According to rVV10, PtZrSSe3 in Cm has an average volume per atom of 23.7 Å³ per atom.

At the PET-OMAD-S (machine-learned potential) level, AlCu2Rh2NbTi2 in Pmm2 (remark: doubtful: it relaxed to a cell whose proportions differ from the given one's by over 8%) shows an average volume per atom of 14.4 Å³ per atom.